Computed values

- Fe3Ir (Pmmn), (100) surface plane, 6.0 Å thin film: DFT (PBEsol) (remark: doubtful) average DOS within approximately ±0.2 eV of the Fermi level 1.334 states/eV per atom, spin polarisation near the Fermi level 1.78 %, maximum spin magnetic moment on a single atom 2.162 Bohr magnetons
- Ta4Rh5, film with its surfaces parallel to the (100) planes, t_film ≈ 8 Å, surface ∥ parent {110}_cubic, outermost Rh → Co: r2SCAN meta-GGA (remark: doubtful: this method may have relaxed the cell to another structure than the given one) average DOS within approximately ±0.2 eV of the Fermi level 0.760 states/eV per atom
- ZrMo3C2N2 (C2/m), (010) surface plane, 4.4 Å thin film: DFT (PBEsol) average DOS within approximately ±0.2 eV of the Fermi level 0.573 states/eV per atom
- Ti4Mo (I4/m), (110) surface, 10.1 Å film: r2SCAN meta-GGA average DOS within approximately ±0.2 eV of the Fermi level 1.371 states/eV per atom
- Mg2Pd4AuBi (R-3m), (11-20) surface plane, 6.8 Å thin film: r2SCAN+SOC average DOS within approximately ±0.2 eV of the Fermi level 0.501 states/eV per atom
- RuIr4 (I4/m), (110) surface plane, 8.5 Å thin film: r2SCAN meta-GGA average DOS within approximately ±0.2 eV of the Fermi level 1.173 states/eV per atom
- Au2PdSn (I-4m2), (100) surface, 4.1 Å film: r2SCAN+SOC (remark: doubtful) average DOS within approximately ±0.2 eV of the Fermi level 0.351 states/eV per atom
- BaMg2Au (R3m): WC average DOS within approximately ±0.2 eV of the Fermi level 0.640 states/eV per atom, average band velocity magnitude at EF 4.923 10⁵ m/s
- Ag5Cu (Cm), (010) surface, 8.5 Å film: r2SCAN meta-GGA average DOS within approximately ±0.2 eV of the Fermi level 0.274 states/eV per atom
- CaNi3Sb2 (C2/m), (100) surface plane, 21.3 Å thin film: DFT (PBEsol) average DOS within approximately ±0.2 eV of the Fermi level 0.692 states/eV per atom
- FeN2 (Pnnm), (010) surface plane, 9.1 Å thin film: r2SCAN+rVV10 average DOS within approximately ±0.2 eV of the Fermi level 0.265 states/eV per atom, spin polarisation near the Fermi level -10.96 %, maximum spin magnetic moment on a single atom 2.251 Bohr magnetons
- CoPt5, film with its surfaces parallel to the (110) planes, parent-cubic {100} orientation, with a thickness of about 8 Å: DFT-LDA average DOS within approximately ±0.2 eV of the Fermi level 1.439 states/eV per atom, spin polarisation near the Fermi level -9.73 %, maximum spin magnetic moment on a single atom 1.938 Bohr magnetons
- PdSe2, film with its surfaces parallel to the (11-20) planes, approximately 8 Å thick: DFT (PBEsol) average DOS within approximately ±0.2 eV of the Fermi level 0.481 states/eV per atom
- TaMoSi (Pnma), (100) surface plane, 3.4 Å thin film: DFT (PBEsol) (remark: doubtful) average DOS within approximately ±0.2 eV of the Fermi level 0.758 states/eV per atom
- Mg2RhSi (P6_3/mmc), (11-20) surface plane, 10.4 Å thin film: r2SCAN meta-GGA average DOS within approximately ±0.2 eV of the Fermi level 0.370 states/eV per atom
- AuSn4Sb (C2/c), (001) surface, 11.8 Å film: HISS average DOS within approximately ±0.2 eV of the Fermi level 0.384 states/eV per atom
- Mg2Ga (P63/mmc), (10-10) surface, 10.8 Å film: v2-sregTM (remark: doubtful) average DOS within approximately ±0.2 eV of the Fermi level 0.335 states/eV per atom
- RuCo2Ag (P3m1), (11-20) surface plane, 3.9 Å thin film: DFT (PBEsol) average DOS within approximately ±0.2 eV of the Fermi level 1.196 states/eV per atom, spin polarisation near the Fermi level -25.71 %, maximum spin magnetic moment on a single atom 1.911 Bohr magnetons
- Pt4Sn (Imma), (001) surface, 22.0 Å film: r2SCAN+SOC average DOS within approximately ±0.2 eV of the Fermi level 0.694 states/eV per atom
- Ti2Co (I4/mmm), (100) surface plane, 11.8 Å thin film: HSE06 hybrid DFT average DOS within approximately ±0.2 eV of the Fermi level 0.412 states/eV per atom, spin polarisation near the Fermi level 13.58 %, maximum spin magnetic moment on a single atom 1.627 Bohr magnetons
- MgTaRh2 (I4/mmm), (100) surface plane, 6.3 Å thin film: HISS average DOS within approximately ±0.2 eV of the Fermi level 0.708 states/eV per atom
- Y2PtSi, film with its surfaces parallel to the (001) planes, about 7 Å thick, orientation given in the ordered crystal's axes, with lutetium in place of the outermost yttrium: TM average DOS within approximately ±0.2 eV of the Fermi level 0.410 states/eV per atom
- ZrTa2NbN4 (P4mm), (110) surface plane, 4.4 Å thin film: DFT (PBEsol) average DOS within approximately ±0.2 eV of the Fermi level 0.646 states/eV per atom
- ZrIrPdAl (F-43m), (110) surface plane, 6.7 Å thin film: DFT-LDA average DOS within approximately ±0.2 eV of the Fermi level 0.589 states/eV per atom
- BaZnAl3 (I-4m2), (100) surface plane, 6.7 Å thin film: r2SCAN+SOC average DOS within approximately ±0.2 eV of the Fermi level 0.621 states/eV per atom
- SrCuRhSb2 (P4/nmm), (100) surface plane, 9.1 Å thin film: WC average DOS within approximately ±0.2 eV of the Fermi level 0.516 states/eV per atom
- Zr2InN, film with its surfaces parallel to the (11-20) planes, about 10 Å thick, orientation given in the ordered crystal's axes, with gallium in place of the outermost indium: HSE06 hybrid DFT average DOS within approximately ±0.2 eV of the Fermi level 0.349 states/eV per atom
- K2IrO4 (C2/m), (001) surface plane, 17.4 Å thin film: r2SCAN+D3(BJ) average DOS within approximately ±0.2 eV of the Fermi level 0.390 states/eV per atom, spin polarisation near the Fermi level 98.45 %, maximum spin magnetic moment on a single atom 0.417 Bohr magnetons
- HfTiMoCu (P4mm), (110) surface, 4.6 Å film: r2SCAN meta-GGA average DOS within approximately ±0.2 eV of the Fermi level 0.978 states/eV per atom
- Ni5Zn2As (I4/mmm), (100) surface plane, 5.4 Å thin film: HSE06 hybrid DFT average DOS within approximately ±0.2 eV of the Fermi level 0.463 states/eV per atom
- In3PSb2 (P-3m1), (11-20) surface, 6.0 Å film: HSE06 hybrid DFT average DOS within approximately ±0.2 eV of the Fermi level 0.385 states/eV per atom
- WMn2Ga (P4/mmm), (110) surface plane, 6.3 Å thin film: r2SCAN meta-GGA average DOS within approximately ±0.2 eV of the Fermi level 0.739 states/eV per atom, spin polarisation near the Fermi level -10.02 %, maximum spin magnetic moment on a single atom 3.587 Bohr magnetons